Crystal & Space group & Case & Functional & Remark & Result \\
\hline
SrNiIn4 & Cmcm, orthorhombic & geometry optimized at the r²SCAN level, axis convention a < c < b & GGA-PBEsol & - & ρλ along the a axis at constant λ 11.9 ×10⁻¹⁶ Ω m²; ρλ along the b axis at constant λ 22.8 ×10⁻¹⁶ Ω m²; (ρ₀λ)_c, constant mean free path 17.2 ×10⁻¹⁶ Ω m²; resistivity × mean free path (constant MFP, based on direction-averaged conductivity) 16.2 ×10⁻¹⁶ Ω m² \\
SrGaGe & P63/mmc & r2SCAN structure & GGA-PBEsol & - & ρλ along the a axis at constant λ 33.0 ×10⁻¹⁶ Ω m²; (ρ₀λ)_c, constant mean free path 19.7 ×10⁻¹⁶ Ω m²; resistivity × mean free path (constant MFP, based on direction-averaged conductivity) 27.0 ×10⁻¹⁶ Ω m² \\
Nb3Bi & Pm-3n & r2SCAN structure & LAK & - & ρ₀ × λ, isotropic constant electron mean free path 40.6 ×10⁻¹⁶ Ω m² \\
LaNiP & P6_3/mmc, hexagonal & at the r2SCAN equilibrium geometry & HSE & - & ρλ along the a axis at constant λ 29.3 ×10⁻¹⁶ Ω m²; (ρ₀λ)_c, constant mean free path 64.5 ×10⁻¹⁶ Ω m²; resistivity × mean free path (constant MFP, based on direction-averaged conductivity) 35.8 ×10⁻¹⁶ Ω m² \\
Ag5Pb2O6 & P-31m, trigonal & at the r2SCAN equilibrium geometry & HSE & - & ρλ along the a axis at constant λ 41.7 ×10⁻¹⁶ Ω m²; (ρ₀λ)_c, constant mean free path 83.0 ×10⁻¹⁶ Ω m²; resistivity × mean free path (constant MFP, based on direction-averaged conductivity) 50.0 ×10⁻¹⁶ Ω m² \\
LaIrAs & I4_1md, tetragonal & at the r2SCAN equilibrium geometry & r²SCAN & - & ρλ along the a axis at constant λ 19.5 ×10⁻¹⁶ Ω m²; (ρ₀λ)_c, constant mean free path 28.3 ×10⁻¹⁶ Ω m²; resistivity × mean free path (constant MFP, based on direction-averaged conductivity) 21.7 ×10⁻¹⁶ Ω m² \\
La2Rh3Si5 & Ibam, orthorhombic & r2SCAN cell and atomic positions, with b > a > c & LAK & - & ρλ along the a axis at constant λ 35.5 ×10⁻¹⁶ Ω m²; ρλ along the b axis at constant λ 25.1 ×10⁻¹⁶ Ω m²; (ρ₀λ)_c, constant mean free path 19.9 ×10⁻¹⁶ Ω m²; resistivity × mean free path (constant MFP, based on direction-averaged conductivity) 25.4 ×10⁻¹⁶ Ω m² \\
BaHg2Tl2 & P42/mnm & r2SCAN structure & HSE & - & ρλ along the a axis at constant λ 41.4 ×10⁻¹⁶ Ω m²; (ρ₀λ)_c, constant mean free path 22.3 ×10⁻¹⁶ Ω m²; resistivity × mean free path (constant MFP, based on direction-averaged conductivity) 32.2 ×10⁻¹⁶ Ω m² \\
Lu3Cu4Si4 & Immm, orthorhombic & r2SCAN-relaxed structure, a < b < c & r²SCAN & - & ρλ along the a axis at constant λ 19.8 ×10⁻¹⁶ Ω m²; ρλ along the b axis at constant λ 28.5 ×10⁻¹⁶ Ω m²; (ρ₀λ)_c, constant mean free path 45.9 ×10⁻¹⁶ Ω m²; resistivity × mean free path (constant MFP, based on direction-averaged conductivity) 27.9 ×10⁻¹⁶ Ω m² \\
LuRu3B2 & P6/mmm, hexagonal & - & HSE & not checked against measurements; the lattice has imaginary phonons at 295 K in one or more functionals; this method has a lower state, which isn't used & ρλ along the a axis at constant λ 12.7 ×10⁻¹⁶ Ω m²; (ρ₀λ)_c, constant mean free path 7.54 ×10⁻¹⁶ Ω m²; directionally averaged resistivity–mean free path product, constant-λ approximation 10.3 ×10⁻¹⁶ Ω m² \\
CaPd3O4 & Pm-3n & r2SCAN structure & r2SCAN + spin-orbit coupling & it has a gap, or nearly one, in some functional, so may be no metal & ρ₀ × λ, isotropic constant electron mean free path 135 ×10⁻¹⁶ Ω m² \\
Li2BaMg2Ge2 & R-3m, rhombohedral & at the r2SCAN equilibrium geometry & HSE & its Fermi surface is small, so slight doping could change this greatly & ρλ along the a axis at constant λ 723 ×10⁻¹⁶ Ω m²; (ρ₀λ)_c, constant mean free path 781 ×10⁻¹⁶ Ω m²; resistivity × mean free path (constant MFP, based on direction-averaged conductivity) 741 ×10⁻¹⁶ Ω m² \\
TaB & Cmcm & - & GGA-PBEsol & not checked against measurements & ρλ along the a axis at constant λ 18.5 ×10⁻¹⁶ Ω m²; ρλ along the b axis at constant λ 12.7 ×10⁻¹⁶ Ω m²; (ρ₀λ)_c, constant mean free path 12.6 ×10⁻¹⁶ Ω m²; directionally averaged resistivity–mean free path product, constant-λ approximation 14.2 ×10⁻¹⁶ Ω m² \\
CaRhIn & Pnma & r2SCAN structure, axes b < a < c & HSE & - & ρλ along the a axis at constant λ 16.6 ×10⁻¹⁶ Ω m²; ρλ along the b axis at constant λ 12.5 ×10⁻¹⁶ Ω m²; (ρ₀λ)_c, constant mean free path 16.1 ×10⁻¹⁶ Ω m²; resistivity × mean free path (constant MFP, based on direction-averaged conductivity) 14.8 ×10⁻¹⁶ Ω m² \\
Au2InGa2 & P6_3/mmc, hexagonal & - & r2SCAN + spin-orbit coupling & not checked against measurements & ρλ along the a axis at constant λ 10.6 ×10⁻¹⁶ Ω m²; (ρ₀λ)_c, constant mean free path 22.6 ×10⁻¹⁶ Ω m²; directionally averaged resistivity–mean free path product, constant-λ approximation 12.9 ×10⁻¹⁶ Ω m² \\
RhB & P63/mmc & - & LAK & not checked against measurements & ρλ along the a axis at constant λ 23.2 ×10⁻¹⁶ Ω m²; (ρ₀λ)_c, constant mean free path 13.4 ×10⁻¹⁶ Ω m²; directionally averaged resistivity–mean free path product, constant-λ approximation 18.7 ×10⁻¹⁶ Ω m² \\
γ-TiCu & - & at the r2SCAN equilibrium geometry & HSE & - & ρλ along the a axis at constant λ 10.4 ×10⁻¹⁶ Ω m²; (ρ₀λ)_c, constant mean free path 21.3 ×10⁻¹⁶ Ω m²; resistivity × mean free path (constant MFP, based on direction-averaged conductivity) 12.5 ×10⁻¹⁶ Ω m² \\
IrSn2 & Fm-3m, cubic & at the r2SCAN equilibrium geometry & LAK & - & ρ₀ × λ, isotropic constant electron mean free path 12.6 ×10⁻¹⁶ Ω m² \\
Pt2Al3 & P-3m1, trigonal & - & HSE & not checked against measurements & ρλ along the a axis at constant λ 14.3 ×10⁻¹⁶ Ω m²; (ρ₀λ)_c, constant mean free path 28.3 ×10⁻¹⁶ Ω m²; directionally averaged resistivity–mean free path product, constant-λ approximation 17.1 ×10⁻¹⁶ Ω m² \\
CsCl-type YAg & - & at the r2SCAN equilibrium geometry & r²SCAN & - & ρ₀ × λ, isotropic constant electron mean free path 12.5 ×10⁻¹⁶ Ω m² \\
Y2AlGe3 & Pnma & r2SCAN structure, axes b < a < c & LAK & - & ρλ along the a axis at constant λ 15.6 ×10⁻¹⁶ Ω m²; ρλ along the b axis at constant λ 42.8 ×10⁻¹⁶ Ω m²; (ρ₀λ)_c, constant mean free path 54.9 ×10⁻¹⁶ Ω m²; resistivity × mean free path (constant MFP, based on direction-averaged conductivity) 28.4 ×10⁻¹⁶ Ω m² \\
SrNi2As2 & I4/mmm, tetragonal & at the r2SCAN equilibrium geometry & GGA-PBEsol & - & ρλ along the a axis at constant λ 9.70 ×10⁻¹⁶ Ω m²; (ρ₀λ)_c, constant mean free path 20.9 ×10⁻¹⁶ Ω m²; resistivity × mean free path (constant MFP, based on direction-averaged conductivity) 11.8 ×10⁻¹⁶ Ω m² \\
Pd3Bi2Se2 & C2/m, monoclinic & r²SCAN geometry, cell setting with c < b < a & GGA-PBEsol & - & resistivity × mean free path (constant MFP, based on direction-averaged conductivity) 25.5 ×10⁻¹⁶ Ω m² \\
BaCu2P4 & Fddd, orthorhombic & r2SCAN-relaxed structure, a < b < c & GGA-PBEsol & - & ρλ along the a axis at constant λ 65.3 ×10⁻¹⁶ Ω m²; ρλ along the b axis at constant λ 57.6 ×10⁻¹⁶ Ω m²; (ρ₀λ)_c, constant mean free path 68.0 ×10⁻¹⁶ Ω m²; resistivity × mean free path (constant MFP, based on direction-averaged conductivity) 63.3 ×10⁻¹⁶ Ω m² \\
Pd2Sn & Pnma, orthorhombic & crystal structure from r2SCAN, cell edges b, a, c in order of increasing length & r2SCAN + spin-orbit coupling & - & ρλ along the a axis at constant λ 14.0 ×10⁻¹⁶ Ω m²; ρλ along the b axis at constant λ 12.2 ×10⁻¹⁶ Ω m²; (ρ₀λ)_c, constant mean free path 18.1 ×10⁻¹⁶ Ω m²; resistivity × mean free path (constant MFP, based on direction-averaged conductivity) 14.4 ×10⁻¹⁶ Ω m² \\
Re2C & P63/mmc & - & TASK & not checked against measurements & ρλ along the a axis at constant λ 16.1 ×10⁻¹⁶ Ω m²; (ρ₀λ)_c, constant mean free path 6.72 ×10⁻¹⁶ Ω m²; directionally averaged resistivity–mean free path product, constant-λ approximation 11.0 ×10⁻¹⁶ Ω m² \\
YBi2Cu2O4Se2 & I4/mmm, tetragonal & at the r2SCAN equilibrium geometry & r2SCAN + spin-orbit coupling & - & ρλ along the a axis at constant λ 32.8 ×10⁻¹⁶ Ω m²; (ρ₀λ)_c, constant mean free path 984 ×10⁻¹⁶ Ω m²; resistivity × mean free path (constant MFP, based on direction-averaged conductivity) 48.4 ×10⁻¹⁶ Ω m² \\
BiRe2O6 & C2/c & r2SCAN structure, axes b < c < a & LAK & - & resistivity × mean free path (constant MFP, based on direction-averaged conductivity) 30.3 ×10⁻¹⁶ Ω m² \\
Li3Al2 & R-3m, rhombohedral & at the r2SCAN equilibrium geometry & GGA-PBEsol & - & ρλ along the a axis at constant λ 15.9 ×10⁻¹⁶ Ω m²; (ρ₀λ)_c, constant mean free path 18.8 ×10⁻¹⁶ Ω m²; resistivity × mean free path (constant MFP, based on direction-averaged conductivity) 16.8 ×10⁻¹⁶ Ω m² \\
SrPdGa3 & Cmcm, orthorhombic & r2SCAN cell and atomic positions, with b > a > c & LAK & - & ρλ along the a axis at constant λ 21.5 ×10⁻¹⁶ Ω m²; ρλ along the b axis at constant λ 27.8 ×10⁻¹⁶ Ω m²; (ρ₀λ)_c, constant mean free path 19.2 ×10⁻¹⁶ Ω m²; resistivity × mean free path (constant MFP, based on direction-averaged conductivity) 22.3 ×10⁻¹⁶ Ω m² \\
Na3Hg2 & P4_2/mnm, tetragonal & at the r2SCAN equilibrium geometry & LAK & - & ρλ along the a axis at constant λ 32.3 ×10⁻¹⁶ Ω m²; (ρ₀λ)_c, constant mean free path 18.0 ×10⁻¹⁶ Ω m²; resistivity × mean free path (constant MFP, based on direction-averaged conductivity) 25.6 ×10⁻¹⁶ Ω m² \\
atokite (Pd3Sn) & - & at the r2SCAN equilibrium geometry & GGA-PBEsol & - & ρ₀ × λ, isotropic constant electron mean free path 57.7 ×10⁻¹⁶ Ω m² \\